[r2SCAN] vanadyl diphosphate (Pbcn): theoretical E_g = 1.48 eV
[HSE06] Al3Ga4Zn3Ge3N13 (P6_3): theoretical E_g = 3.05 eV
[HSE06] Cu2CdHfS4 (P-42m): theoretical E_g = 2.65 eV
[r2SCAN+rVV10] boron nitride (P3m1): theoretical E_g = 5.17 eV; vs experimental value: BN (phase not stated): band gap 6.4 eV (300 K, indirect)